Computed values

Within r2SCAN meta-GGA, Ni₂Pd₄Cu₃ (space group C2/m, No. 12) is found to have an electrons per atom (filled shells, Ni 3d) of 8.8, a band centre from the Fermi level (filled shells, Ni 3d) of -1.95 eV, an electrons per atom (filled shells, Pd 4d) of 9.4, a band centre from the Fermi level (filled shells, Pd 4d) of -2.83 eV, an electrons per atom (filled shells, Cu 3d) of 9.8 and a band centre from the Fermi level (filled shells, Cu 3d) of -2.32 eV.
La₂NiSn (space group Pnma, No. 62) was studied in r2SCAN meta-GGA, where its electrons per atom (filled shells, La 5d) equals 2.2, its band centre from the Fermi level (filled shells, La 5d) equals -1.79 eV, its electrons per atom (filled shells, La 4f) equals 0.2, its band centre from the Fermi level (filled shells, La 4f) equals -1.34 eV, its electrons per atom (filled shells, Ni 3d) equals 8.8 and its band centre from the Fermi level (filled shells, Ni 3d) equals -1.79 eV.
Within r2SCAN meta-GGA, Y₂RhIr₃Si₄ (space group P4̄m2, No. 115) is found to have an electrons per atom (filled shells, Si 3p) of 2.8 and a band centre from the Fermi level (filled shells, Si 3p) of -4.55 eV.
Nb₆Mn₅Ru (space group Immm, No. 71) was studied in r2SCAN meta-GGA, where its electrons per atom (filled shells, Nb 4d) equals 4.2, its band centre from the Fermi level (filled shells, Nb 4d) equals -3.03 eV, its electrons per atom (filled shells, Mn 3d) equals 5.9, its band centre from the Fermi level (filled shells, Mn 3d) equals -2.07 eV, its electrons per atom (filled shells, Ru 4d) equals 7.2 and its band centre from the Fermi level (filled shells, Ru 4d) equals -3.60 eV.
Within r2SCAN meta-GGA, Ba₃MgPa₂O₉ (space group P3̄m1, No. 164) is found to have an electrons per atom (filled shells, Ba 5p) of 5.9, a band centre from the valence band top (filled shells, Ba 5p) of -11.43 eV, an electrons per atom (filled shells, Pa 6d) of 1.8, a band centre from the valence band top (filled shells, Pa 6d) of -3.04 eV, an electrons per atom (filled shells, Pa 5f) of 1.6 and a band centre from the valence band top (filled shells, Pa 5f) of -1.78 eV.
MnPd₅Al₂ (space group I4/mmm, No. 139) was studied in r2SCAN meta-GGA, where its electrons per atom (filled shells, Mn 3d) equals 5.4, its band centre from the Fermi level (filled shells, Mn 3d) equals -3.37 eV, its electrons per atom (filled shells, Pd 4d) equals 9.4, its band centre from the Fermi level (filled shells, Pd 4d) equals -3.42 eV, its electrons per atom (filled shells, Al 3p) equals 2.2 and its band centre from the Fermi level (filled shells, Al 3p) equals -4.42 eV.
Within r2SCAN+U, Ba2BiCoO5 (space group Cmc21) is found to have an electrons per atom (filled shells, Ba 5p) of 5.9, a band centre from the valence band top (filled shells, Ba 5p) of -11.20 eV, an electrons per atom (filled shells, Bi 6s) of 1.7, a band centre from the valence band top (filled shells, Bi 6s) of -8.34 eV, an electrons per atom (filled shells, Bi 6p) of 1.5 and a band centre from the valence band top (filled shells, Bi 6p) of -3.31 eV.
Within r2SCAN meta-GGA, Ba₂Pd₆AuBi (space group R3̄, No. 148) is found to have an electrons per atom (filled shells, Bi 6s) of 1.7, a band centre from the Fermi level (filled shells, Bi 6s) of -11.73 eV, an electrons per atom (filled shells, Bi 6p) of 3.4 and a band centre from the Fermi level (filled shells, Bi 6p) of -3.51 eV.
ordered AgTe₀.₅S₁.₅ (space group Cmc2₁, No. 36) was studied in r2SCAN+rVV10, where its electrons per atom (filled shells, Ag 4d) equals 9.8, its band centre from the valence band top (filled shells, Ag 4d) equals -3.19 eV, its electrons per atom (filled shells, Te 5s) equals 1.8, its band centre from the valence band top (filled shells, Te 5s) equals -12.07 eV, its electrons per atom (filled shells, Te 5p) equals 3.2 and its electrons per atom (filled shells, S 3p) equals 4.7.
Within r2SCAN meta-GGA, WCrB₂ (space group I4₁md, No. 109) is found to have an electrons per atom (filled shells, W 5d) of 4.9, a band centre from the Fermi level (filled shells, W 5d) of -4.12 eV, an electrons per atom (filled shells, Cr 3d) of 5.1, a band centre from the Fermi level (filled shells, Cr 3d) of -2.78 eV, an electrons per atom (filled shells, B 2p) of 2.5 and a band centre from the Fermi level (filled shells, B 2p) of -5.60 eV.
LiBa₃IrO₆ (space group C2/c, No. 15) was studied in r2SCAN meta-GGA, where its electrons per atom (filled shells, Ba 5p) equals 5.8, its band centre from the valence band top (filled shells, Ba 5p) equals -11.91 eV, its electrons per atom (filled shells, Ir 5d) equals 6.3, its band centre from the valence band top (filled shells, Ir 5d) equals -4.32 eV, its electrons per atom (filled shells, O 2p) equals 5.1 and its band centre from the valence band top (filled shells, O 2p) equals -2.97 eV.
Within r2SCAN meta-GGA, BaMnP₂S₈ (space group P3̄, No. 147) is found to have an electrons per atom (filled shells, Ba 5p) of 6.0, a band centre from the valence band top (filled shells, Ba 5p) of -12.10 eV, an electrons per atom (filled shells, Mn 3d) of 5.3, a band centre from the valence band top (filled shells, Mn 3d) of -3.35 eV, an electrons per atom (filled shells, P 3p) of 2.8 and an electrons per atom (filled shells, S 3p) of 4.6.